First-principles data

formula; space group; case; theory; remark; result
indium gallium oxide (amorphous, 3 In per 1 Ga); -; In atom (bonded to 6 O at 2.11 to 2.61 Å), quenched sample no. 4, free of defects; r2SCAN with semicore states; "such values missed their lab check, which had only other elements; a learned potential made the glass"; ¹¹⁵In C_Q 290 MHz
diamond cubic Si; Fd-3m; vacancy of Si next to a vacancy of Si, net spin 1 μB at charge +1 and 0 μB at charge 0; DFT-r2SCAN; "may be a broken-symmetry spin state; such values missed their lab check"; "lattice relaxation energy in charge state +1, starting from the relaxed structure of charge state 0 0.05 eV; electron–phonon coupling strength (Huang–Rhys factor) in charge state +1, from the geometry of charge state 0 3.2; effective phonon energy at charge +1, +1/0 configuration coordinate 16 meV; lattice relaxation energy in charge state 0, starting from the relaxed structure of charge state +1 0.06 eV; electron–phonon coupling strength (Huang–Rhys factor) in charge state 0, from the geometry of charge state +1 3.4; effective phonon energy at charge 0, +1/0 configuration coordinate 17 meV"
gas-phase abstraction Rh(acac)3 + OH → Rh(CH3C(O)CHC(CH2)O)(acac)2 + H2O; -; acac: acetylacetonate; r2SCAN-D4//ωB97X-D3(BJ); the same calculation in ωB97M-V missed its lab check on transition metals' reaction enthalpies; enthalpy of reaction at 298 K -107.2 kJ mol⁻¹
aqueous cleavage of the Ge-O bond of GeH2(GeH3)-OH (a cluster model of germanium) by HF2⁻; -; 3 added explicit waters, c(etchant) = 1 mol/L, along the associative path; ωB97M-V/SMD//B3LYP-D4; this method missed its lab check; "electronic energy change on forming the reactant complex from the isolated reactants -35.2 kJ mol⁻¹; electronic energy of the adduct intermediate relative to the separated reactants -37.5 kJ mol⁻¹; relative electronic energy of the product complex (separated reactants set to zero) -54.8 kJ mol⁻¹"